Calculated properties

Calculations on *Mo(NH)I2 + *H → *Mo(NH)I + *HI over Mo/N-terminated β-phase Mo2N(001) with rev-vdW-DF2 (remark: this method puts whole depositions too far uphill; the program warned about an electronic state) yield a ΔE of reaction with adsorbates at infinite separation of 1.77 eV. Calculations on an N dangling bond (backed by two Si) with added H near the interface of SiO2 on Si3N4 (depth in a-Si3N4 = 5.1 Å, relative to interface 1) with DFT (r2SCAN) (remark: one site in one model; a lower structure may be missing; not checked against measurements) yield a DFT reaction energy of passivation against H2 molecules, EF at mid-gap in amorphous Si3N4 (negative values exothermic) of -1.27 eV. Calculations on Cr at the Ti position (Cr_Ti) in titanium nitride with DFT (r2SCAN) (remark: not checked against measurements) yield an isotropic elastic dipole (positive for lattice expansion) of -1.9 eV. Calculations on the reaction AlMe3 → AlMe2* + Me* (dissociative adsorption) on bare Si(100), with buckled dimers (p(2×2)) (A_cell = 1.18 nm²) with HSE06-D3(BJ)//r²SCAN+rVV10 (remark: not checked against measurements) yield a relative energy of the product (non-interacting reactants taken as zero) of -2.85 eV and a reaction energy (from the separated reactants to the product, at the best site found) of -2.89 eV.